formula & space group & functional & result \\
\hline
Pt2GaGeSe8 & C2/m & r2SCAN+D4 & average volume per atom 23.4 Å³/atom \\
orthorhombic zinc silicon nitride(210) surface & - & r2SCAN+rVV10 & surface energy γ 2.48 J m⁻² \\
Ga$_{6}$Cu$_{6}$Th & Immm & PBEsol & net spin moment 0.00 μB per atom \\
VHfO$_{5}$ & P2/c & r2SCAN+U & average volume per atom 14.1 Å³/atom \\